Calculated properties

## ZrTiMoLi (F-43m)
PBEsol results
bulk modulus: 119 GPa

## Pd5Sn (C2/m)
PBEsol results
bulk modulus: 189 GPa